Simulation summary

Crystal	Symmetry	Case	Functional	Remark	Result
(001)-oriented orthorhombic dimolybdenum carbide surface	-	7.8 Å film	PBEsol	-	mean nearest-neighbour distance 2.059 Å; slab thickness between the outermost nuclei 6.321 Å; minimum interatomic distance 2.031 Å
AsIn2Mg	Cm, No. 8	-	WC	-	atomic volume 24 Å³/atom
AgCl6CsKSb	F-43m, No. 216	-	PBE	-	orientationally averaged effective hole mass (harmonic average) 0.422 m0; Γ-point frequency of the computational cell's topmost phonon branch 258.3 cm⁻¹
Al3CoPtRh	Immm, No. 71	-	r²SCAN	-	calculated bandgap energy 0.0 eV
Al2Au	I4/mcm, No. 140	-	PBE+D3	-	electronic density of states near the Fermi level (within about 0.4 eV) 0.335 states/eV per atom
W2Mo2SSe7	P3m1	neutral Se-on-W antisite (next to 6 Se), 36-atom cell, from the pure elements	PBE	doubtful: it includes the strain energy of another functional's geometry	E_f 4.9 eV
IrCuAl2	Cmme	-	SevenNet-l3i5 (machine-learned potential)	-	atomic volume 14 Å³/atom
Hf3S6Se2Sn	-	neutral selenium vacancy in a sheet, 36-atom cell	RPBE	-	IP 6.0 eV
(11-20)-oriented PtTe surface	R-3m, No. 166	4.0 Å film	PBEsol	-	workfunction 4.5 eV
Ag3Cu3Sn2	Pm, No. 6	-	PBEsol	-	lattice parameter along the a axis 4.879 Å; cell length b 4.433 Å; unit-cell edge length c 5.960 Å
1T-SSeSn	-	neutral sulfur vacancy, 27-atom cell	PBE+D3(BJ)	-	mean radial displacement of the defect's first coordination shell (positive outward) 0.073 Å; greatest distance moved by any host atom 0.789 Å
ordered MoSe0.75S0.25Te	-	2D slab	PBEsol	-	mean nearest-neighbour distance 2.542 Å; thickness excluding van der Waals radii 3.525 Å; lattice parameter along the a axis 6.725 Å; average distance d_avg from S to the 3 nearest atoms 2.402 Å; average distance d_avg from Se to the 3 nearest atoms 2.534 Å
AgCuI2	P-4m2, No. 115	-	PBEsol	doubtful	average ε∞ 6.235; direction-averaged n(0) 2.497
ordered In0.5Al0.5Sb	I-42d, No. 122	substitutional tin on the antimony site, 1 in 16	PBE	doubtful: it includes the strain energy of another functional's geometry	energy of substitution 0.9 eV
VCrSe2	P-3m1	(10-10) surface, 6.3 Å film	vdW-DF-cx	not the ground state; doubtful: it includes the strain energy of another functional's geometry	surface formation energy 0.8 J/m²
6H-Ba3LiO9Ru2	-	substitutional platinum on the ruthenium site, 1 in 4	revPBE	not the ground state	net spin magnetization integrated over the cell 5.978 Bohr magnetons; max. atomic spin moment ms 1.357 Bohr magnetons